compound, system, functional, result
the second transition state in the aqueous cleavage of the W-O bond of WO2(OH)-OWO2OH (a cluster model of WO3) by two HF, "3 further explicit waters, etchant at 1 mol/L, its parts already together, a path on which the metal first binds the new group; at this point: 3 H transfers", ωB97M-V/SMD//B3LYP-D4, W-O Wiberg bond order (bond to the leaving group) 0.28; intrinsic atomic orbital charge on the central W 2.10 e; intrinsic atomic orbital charge on the leaving O -0.84 e
"intermediate 2 of the aqueous WO2(OH)-OWO2OH + H2SO4 reaction (W-O bond breaking, cluster model of WO3)", "3 further explicit waters, etchant at 1 mol/L, its parts already together, a path on which the metal first binds the new group; at this point: with the bond whole and a new group other than water on the metal", ωB97M-V/SMD//B3LYP-D4, W-O Wiberg bond order (bond to the leaving group) 0.69; intrinsic atomic orbital charge on the central W 2.05 e; intrinsic atomic orbital charge on the leaving O -0.79 e
transition state in the aqueous cleavage of the W-O bond of WO2(OH)-OWO2OH (a cluster model of WO3) by OH⁻, "4 further explicit waters, etchant at 1 mol/L, hydrolysis; at this point: W-O breaks", ωB97M-V/SMD//B3LYP-D4, W-O Wiberg bond order (bond to the leaving group) 0.07; intrinsic atomic orbital charge on the central W 2.07 e; intrinsic atomic orbital charge on the leaving O -0.84 e
the first transition state in the aqueous cleavage of the W-O bond of WO2(OH)-OWO2OH (a cluster model of WO3) by HF2⁻, "3 further explicit waters, etchant at 1 mol/L, a path on which the metal first binds the new group; at this point: W-F forms", ωB97M-V/SMD//B3LYP-D4, W-O Wiberg bond order (bond to the leaving group) 0.98; intrinsic atomic orbital charge on the central W 2.12 e; intrinsic atomic orbital charge on the leaving O -0.82 e; W-F Wiberg bond order (forming bond) 0.04